{"compound": "Ga-Zn-O in the amorphous phase (Ga:Zn at. ratio 5:1)", "system": "Ga atom (bonded to 5 O; 3.24 Å from the defect) at interstitial H (charge -1; as a hydroxyl; nearest metals Ga at 2.4 Å, Ga at 2.6 Å, Zn at 2.6 Å, Ga at 2.7 Å and Zn at 2.9 Å)", "method": "LAK on r²SCAN geometries", "remark": "such values missed their lab check; a learned potential made the glass; metals trap two of the electrons; includes a lasting rearrangement of the glass", "nuclear quadrupole coupling constant C_Q of ⁷¹Ga [MHz]": -16.0}
{"compound": "amorphous Ga₂O₃", "system": "Ga atom (bonded to 4 O; 3.94 Å from the defect) at an O vacancy (charge 0; the missing O was bonded to 3 Ga; nearest metals Ga at 1.6 Å, Ga at 1.6 Å, Ga at 2.7 Å, Ga at 3.1 Å and Ga at 3.6 Å)", "method": "LAK on r²SCAN geometries", "remark": "such values missed their lab check; a learned potential made the glass", "nuclear quadrupole coupling constant C_Q of ⁷¹Ga [MHz]": -14.1}
{"compound": "In-Ga-O in the amorphous phase (In:Ga at. ratio 1:5)", "system": "Ga atom (bonded to 5 O; 3.90 Å from the defect) at interstitial H (charge -1; as a hydroxyl; nearest metals Ga at 2.2 Å, Ga at 2.4 Å, In at 2.7 Å, In at 3.0 Å and Ga at 3.2 Å)", "method": "HSE06 on r²SCAN geometries", "remark": "such values missed their lab check; a learned potential made the glass; metals trap two of the electrons, and in HSE06 such forms are almost never as stable as charge +1; includes a lasting rearrangement of the glass", "nuclear quadrupole coupling constant C_Q of ⁷¹Ga [MHz]": -29.9}
{"compound": "amorphous In-Ga-Zn oxide (In:Ga:Zn = 1:4:1)", "system": "Ga atom (bonded to 4 O; 3.92 Å from the defect) at an O vacancy holding one H (charge +1; as H on metal; the missing O was bonded to 3 Ga; nearest metals Ga at 1.8 Å, Ga at 2.0 Å, Ga at 2.5 Å, Ga at 3.4 Å and In at 3.6 Å)", "method": "LAK on r²SCAN geometries", "remark": "such values missed their lab check; a learned potential made the glass", "nuclear quadrupole coupling constant C_Q of ⁷¹Ga [MHz]": -17.8}
{"compound": "Ga-Zn-O in the amorphous phase (Ga:Zn at. ratio 2:1)", "system": "Ga atom (bonded to 5 O; to 4 O without the defect; 2.65 Å from the defect) at interstitial H (charge -1; as a hydroxyl; nearest metals Ga at 2.4 Å, Ga at 2.4 Å, Ga at 2.6 Å, Ga at 2.9 Å and Ga at 3.0 Å)", "method": "HSE06 on r²SCAN geometries", "remark": "such values missed their lab check; a learned potential made the glass; metals trap two of the electrons; includes a lasting rearrangement of the glass; the sign means little, as η is near 1", "nuclear quadrupole coupling constant C_Q of ⁷¹Ga [MHz]": -5.9}
{"compound": "amorphous In-Ga-Zn oxide (In:Ga:Zn = 10:1:1)", "system": "Ga atom (neighbours O at 1.85, 1.85, 2.03 and 2.13 Å; H at 1.64 Å; nearest metal In at 3.03 Å; 1.64 Å from the defect) at an O vacancy holding one H (charge +1; as H on metal; the missing O was bonded to 3 In and 1 Ga; nearest metals Ga at 1.8 Å, In at 2.2 Å, In at 2.5 Å, In at 2.8 Å and In at 3.6 Å)", "method": "HSE06 on r²SCAN geometries", "remark": "such values missed their lab check; a learned potential made the glass; the structure isn't a minimum in HSE06", "nuclear quadrupole coupling constant C_Q of ⁷¹Ga [MHz]": 17.5, "EFG tensor asymmetry": 0.49}
{"compound": "In-Ga-O in the amorphous phase (In:Ga at. ratio 1:1)", "system": "Ga atom (bonded to 4 O; 3.07 Å from the defect) at interstitial H (charge -1; as H on metal; nearest metals Ga at 1.5 Å, In at 2.0 Å, In at 2.8 Å, Ga at 3.1 Å and In at 3.5 Å)", "method": "HSE06 on r²SCAN geometries", "remark": "such values missed their lab check; a learned potential made the glass; usually not the lowest form at this charge", "nuclear quadrupole coupling constant C_Q of ⁷¹Ga [MHz]": 15.2}
{"compound": "Ga-Zn-O in the amorphous phase (Ga:Zn at. ratio 1:2)", "system": "Ga atom (bonded to 4 O; 3.06 Å from the defect) at an O vacancy (charge +2; the missing O was bonded to 3 Zn; nearest metals Zn at 1.8 Å, Zn at 1.9 Å, Ga at 3.0 Å, Ga at 3.1 Å and Ga at 3.2 Å)", "method": "LAK on r²SCAN geometries", "remark": "such values missed their lab check; a learned potential made the glass; includes a lasting rearrangement of the glass", "nuclear quadrupole coupling constant C_Q of ⁷¹Ga [MHz]": 11.4}
{"compound": "amorphous In-Ga-Zn-O (In:Ga:Zn = 1:3:2)", "system": "Ga atom (with a share of the trapped electrons; neighbours O at 1.91, 1.91 and 1.98 Å; nearest metal In at 2.68 Å; 2.96 Å from the defect) at interstitial H (charge -1; as a hydroxyl; nearest metals Ga at 2.4 Å, Zn at 2.4 Å, In at 2.7 Å, Ga at 3.0 Å and Ga at 3.0 Å)", "method": "r2SCAN meta-GGA", "remark": "such values missed their lab check; a learned potential made the glass; metals trap two of the electrons, and in HSE06 such forms are almost never as stable as charge +1; the sign means little, as η is near 1", "nuclear quadrupole coupling constant C_Q of ⁷¹Ga [MHz]": 19.7, "EFG tensor asymmetry": 0.99}
{"compound": "amorphous In-Ga-Zn-O (In:Ga:Zn = 1:2:1)", "system": "Ga atom (bonded to 5 O; 3.64 Å from the defect) at an O vacancy holding one H (charge +1; as H on metal; the missing O was bonded to 1 In and 2 Ga; nearest metals Ga at 1.9 Å, In at 2.1 Å, Ga at 2.4 Å, Zn at 2.8 Å and In at 3.6 Å)", "method": "r2SCAN meta-GGA", "remark": "such values missed their lab check; a learned potential made the glass", "nuclear quadrupole coupling constant C_Q of ⁷¹Ga [MHz]": -10.9, "EFG tensor asymmetry": 0.51}
{"compound": "In-Ga-O in the amorphous phase (In:Ga at. ratio 1:2)", "system": "Ga atom (bonded to 4 O; 3.90 Å from the defect) at interstitial H (charge +1; as a hydroxyl; nearest metals Ga at 2.4 Å, In at 2.6 Å, Ga at 3.1 Å, Ga at 3.2 Å and In at 3.2 Å)", "method": "r2SCAN meta-GGA", "remark": "such values missed their lab check; a learned potential made the glass; includes a lasting rearrangement of the glass", "nuclear quadrupole coupling constant C_Q of ⁷¹Ga [MHz]": -16.9, "EFG tensor asymmetry": 0.18}
{"compound": "amorphous In-Ga-Zn oxide (In:Ga:Zn = 1:3:6)", "system": "Ga atom (with a share of the trapped electrons; neighbours O at 1.89, 1.93 and 1.95 Å; nearest metal Zn at 2.55 Å; 2.29 Å from the defect) at interstitial H (charge -1; as a hydroxyl; nearest metals Ga at 2.3 Å, Zn at 2.3 Å, Zn at 2.6 Å, Zn at 2.7 Å and Zn at 2.8 Å)", "method": "HSE06 on r²SCAN geometries", "remark": "such values missed their lab check; a learned potential made the glass; metals trap two of the electrons, and in HSE06 such forms are almost never as stable as charge +1; the sign means little, as η is near 1", "nuclear quadrupole coupling constant C_Q of ⁷¹Ga [MHz]": -21.1, "EFG tensor asymmetry": 0.89}
{"compound": "Ga-Zn-O in the amorphous phase (Ga:Zn at. ratio 1:1)", "system": "Ga atom (neighbours O at 1.81, 1.83 and 1.94 Å; H at 1.61 Å; nearest metal Ga at 3.05 Å; 1.61 Å from the defect) at an O vacancy holding two H (charge 0; as two H on metals; the missing O was bonded to 1 Ga and 2 Zn; nearest metals Ga at 1.8 Å, Zn at 2.0 Å, Zn at 2.1 Å, Zn at 2.8 Å and Zn at 3.7 Å)", "method": "r2SCAN meta-GGA", "remark": "such values missed their lab check; a learned potential made the glass", "nuclear quadrupole coupling constant C_Q of ⁷¹Ga [MHz]": 17.4, "EFG tensor asymmetry": 0.20}
{"compound": "amorphous In-Ga-Zn oxide (In:Ga:Zn = 2:3:1)", "system": "Ga atom (bonded to 4 O; 3.85 Å from the defect) at an O vacancy (charge 0; the missing O was bonded to 2 In, 1 Ga and 1 Zn; nearest metals In at 1.9 Å, Ga at 2.2 Å, Zn at 2.4 Å, In at 2.8 Å and Ga at 3.5 Å)", "method": "r2SCAN meta-GGA", "remark": "such values missed their lab check; a learned potential made the glass", "nuclear quadrupole coupling constant C_Q of ⁷¹Ga [MHz]": -15.8, "EFG tensor asymmetry": 0.37}
{"compound": "amorphous In-Ga oxide (In:Ga = 2:1)", "system": "Ga atom (bonded to 5 O; 3.34 Å from the defect) at interstitial H (charge -1; as H on metal; nearest metals In at 1.9 Å, In at 1.9 Å, Ga at 2.6 Å, In at 3.2 Å and Ga at 3.3 Å)", "method": "LAK on r²SCAN geometries", "remark": "such values missed their lab check; a learned potential made the glass; usually not the lowest form at this charge; includes a lasting rearrangement of the glass", "nuclear quadrupole coupling constant C_Q of ⁷¹Ga [MHz]": -23.6}